Computed values

At the MACE-MPA-0 (machine-learned potential) level, andalusite (Al2SiO5) (biaxial ε∥ = -1.5%, (001) plane) shows an E_strain of 3.991 meV/atom and a direction-averaged in-plane stress σip (positive for tension) of -3.932 GPa.

At the PET-MAD-S 1.6 (machine-learned potential) level, Hg3NF3 (space group Pm-3m) shows a Voigt–Reuss–Hill shear modulus of 20.05 GPa, a VRH Young's modulus of 56.18 GPa, a single-crystal elastic constant C11 of 134.1 GPa, a single-crystal elastic constant C12 of 75.09 GPa and a single-crystal elastic constant C44 of 15.40 GPa.

According to WC, CaSrTi2O6 (space group P4/mmm) (under an applied pressure of 12 GPa) has a computed band-gap energy of 1.98 eV.

According to PBE, ZrTiFe4 (space group P-3m1) has a total magnetic moment per atom of 0.96 μB/atom.

According to LDA, Si6C5Ge (space group Cm) (uniaxially strained by +1.6% along [001], zero transverse strain) has an electronic density of states near the Fermi level (within about 0.4 eV) of 0.086 states/eV per atom.

According to PW91, MgSn3O4 (space group Pm) has a computed lowest direct bandgap of 1.171 eV.

According to r2SCAN, a sheet of InSe (remark: without LO-TO splitting) has a highest Γ-point phonon frequency of 230 cm⁻¹.

According to PBE, La2Ti2O7 (space group Cmc21) (-2.25% biaxial strain in the (001) plane) has a longest center-to-vertex distance in the La coordination polyhedron of 2.734 Å and a strain along the (001) plane normal of 3.568 %.